DFT results

The reaction O-H* + O-SnMe3* → (O)2SnMe2* + CH4 (later ligand exchange; following O-H* + SnMe4 → O-SnMe3* + CH4; the grafted Sn is bonded to one O of the surface) on a-SiO₂ slab with a surface OH concentration of 4.1 per nm² (lateral cell size 1.45 nm²) was studied in RPBE//r2SCAN+rVV10 (remark: r2SCAN+rVV10 missed its lab check on barriers; may be largely strain; one patch of a glass that a learned potential made), where its activation energy equals 1.79 eV and its activation barrier for the reverse reaction, starting from the adsorbed products equals 1.94 eV. The reaction SiCl2* → SiCl* + Cl* (decomposition of an adsorbed fragment; the group's Cl moves to a surface Ge atom that is two bonds from its site) bridging the two atoms of one dimer (Ge and Ge) on (001)-(2×1) surface of Ge, clean away from the reaction site (lateral cell area of 2.56 nm²) was studied in RPBE//r2SCAN+rVV10 (remark: r2SCAN+rVV10 missed its lab check on barriers), where its activation energy equals 0.74 eV and its barrier for the reverse reaction equals 0.44 eV. The etch step (*Si)2SiBr2 + Cl(g) → (*Si)SiBr2Cl + *Si• (Cl• breaking the Si-Si back bond; once the site has reacted with 1 Br2) on Si(100)-(2×1), with one Br on each dimer atom (1.18 nm² cell) was studied in rev-vdW-DF2//r2SCAN+rVV10 (remark: r2SCAN+rVV10 missed its lab check on barriers; includes the strain of a crowded layer; its electronic state is in doubt; one ligand starts as a bridge to another atom; other bonds change too; semilocal DFT tends to lower or remove radicals' barriers), where its activation energy from the adsorbed state equals 0.25 eV and its reverse activation barrier, E_a,rev equals 1.59 eV.